Computed values

When transgranular (lattice) diffusion of N in fcc Ir is calculated with GGA-PBEsol (remark: the same calculation in r2SCAN missed its lab check), the migration barrier of interstitial N is 2.10 eV.